We ran r²SCAN on tetragonal Hf$_{2}$MnPd [P4/mmm, no. 123] and found that its density of states at the Fermi level with spin-orbit coupling is 0.57 per eV per atom.
When orthorhombic Y$_{4}$Pt$_{3}$Au [Pmm2, no. 25] is calculated with r²SCAN, the density of states at the Fermi level with spin-orbit coupling is 0.64 per eV per atom.
When orthorhombic Ga$_{4}$Bi [Imma, no. 74] is calculated with r²SCAN, the density of states at the Fermi level with spin-orbit coupling is 0.36 per eV per atom.
We ran r²SCAN on tetragonal CsOsIrP$_{2}$ [I-4m2, no. 119] and found that its density of states at the Fermi level with spin-orbit coupling is 0.25 per eV per atom.
When Sr3Pt2Sb3 [Cmcm] is calculated with r2SCAN+rVV10, the density of states at the Fermi level with spin-orbit coupling is 0.29 per eV per atom.
When orthorhombic MgPtO$_{2}$ [Cmmm, no. 65] is calculated with r²SCAN, the density of states at the Fermi level with spin-orbit coupling is 0.35 per eV per atom and the cohesive energy with SOC is 4.81 eV/atom.
When tetragonal HfCd$_{2}$In [P4/mmm, no. 123] is calculated with r²SCAN, the density of states at the Fermi level with spin-orbit coupling is 0.32 per eV per atom.
We ran r²SCAN on monoclinic CrPt$_{8}$Cu$_{2}$ [C2/m, no. 12] and found that its density of states at the Fermi level with spin-orbit coupling is 0.88 per eV per atom and its cohesive energy with SOC is 4.94 eV/atom.